With MACE-MPA-0 (machine-learned potential), we obtain for CoNiSn4 (P4/nmm) a bulk elastic modulus of 81 GPa. With PW91, we obtain for RbLiBi2O6 (R3) (remark: doubtful: it includes the strain energy of another functional's geometry) a formation enthalpy of -1.12 eV per atom. Calculations on ZrTi2N3 (I4/mmm) (under biaxial strain of +2% in the (001) plane, other dimensions fixed) with GGA-PBE yield a density of states within about 0.2 eV of the Fermi energy of 0.415 states/eV per atom, a strain-induced change in total energy of 16.50 meV/atom and an average in-plane stress (σxx + σyy)/2 (tensile > 0) of 11.73 GPa. With PET-OMAD-S (machine-learned potential), we obtain for delafossite copper aluminum oxide (R-3m) ((0001) biaxial strain, ε = -1.2%) a strain-induced change in total energy of 3.181 meV/atom and an average in-plane stress (σxx + σyy)/2 (tensile > 0) of -4.396 GPa. With HSE, we obtain for YGaO3 (R3c) a computed band-gap energy of 5.08 eV. With PBE+D3(BJ), we obtain for Sn4S3Se2Te3 (Pm) (-3.6% uniaxial strain parallel to [010]) a density of states within about 0.4 eV of the Fermi energy of 0.322 states/eV per atom, a strain-induced change in total energy of 6.648 meV/atom and a stress along the uniaxial loading direction (positive for tension) of -1.745 GPa. With PET-OMat-S (machine-learned potential), we obtain for BVC2 (P6_3mc) a mean atomic volume of 9.1 A^3/atom. Calculations on Ga8P3As5 (Amm2) with PBEsol+SOC yield a computed band-gap energy of 0.84 eV. With GGA-PBEsol, we obtain for MgCdZn2S4 (P3m1) ((0001) biaxial strain, ε = -0.75%) a harmonic mean of the directional hole effective masses of 0.516 m_0, a strain-induced change in total energy of 0.919 meV/atom and an average in-plane stress (σxx + σyy)/2 (tensile > 0) of -0.907 GPa. Calculations on ZrTa2Ge3 (P-3m1) with MACE-MPA-0 (machine-learned potential) yield a mean atomic volume of 18.6 A^3/atom. With GGA-PBEsol, we obtain for RuRhCo2 (Cmmm) ((001) biaxial strain, ε = +0.8%) a mean atomic volume of 11.9 A^3/atom. Calculations on a sheet of In3SbSe6 with GGA-PBE (remark: doubtful) yield an IP of 5.92 eV.